Ta₂V₃Rh intermetallic [P6₃/mmc, no. 194], Hf substitutional on Ta (Hf_Ta), 1/12 substitution by DFT-r2SCAN -> lattice constant a 4.999 Å, lattice constant c 8.352 Å, mean distance from the doped site to its 16 nearest neighbours 3.000 Å, change in volume per atom 0.592 %
AlB2-type PuB₂ by DFT (LDA) (remark: not the ground state) -> density of states within about 0.4 eV of the Fermi level 1.646 states/eV per atom, spin polarisation near the Fermi level 65.07 %, largest spin moment on one atom 3.566 μB
NaCl-type CdSe, Li substitutional on Cd (Li_Cd), 25% Li doping by DFT-r2SCAN -> lattice constant a 5.621 Å, mean distance from the doped site to its 6 nearest neighbours 2.810 Å, change in volume per atom -3.904 %
ScTaO₄ (scandium tantalum oxide) [Pmn2₁, no. 31], (100)-oriented surface, 3.9 Å thin film by rMS-RPBEl -> ionization energy 7.51 eV
LaPd₄Sn₂ intermetallic [P4₂/mnm, no. 136], (100)-oriented surface, 8.0 Å thin film by MS0 -> density of states within about 0.2 eV of the Fermi level 0.486 states/eV per atom
Sc2Te3 [Immm] by r2SCAN+SOC (remark: doubtful: it includes the strain energy of another functional's geometry) -> energy of formation -1.41 eV/atom
CoNi₃Al₄ intermetallic [Pmmm, no. 47], Li substitutional on Ni (Li_Ni) (site 2 of 2), 1/12 substitution by TM (remark: doubtful: the cells may be in different spin or electronic states, so their differences needn't come from the stated change) -> density of states within about 0.4 eV of the Fermi level 0.459 states/eV per atom, net spin moment of the cell 1.83 μB
RhCo₃ intermetallic [P4/mmm, no. 123] by MACE-MPA-0 (machine-learned potential) -> elastic constant C44 142.4 GPa, Poisson's ratio (Hill average) 0.288, longitudinal speed of sound in a polycrystal 6.012 km/s, transverse speed of sound in a polycrystal 3.281 km/s, elastic Debye temperature 476.7 K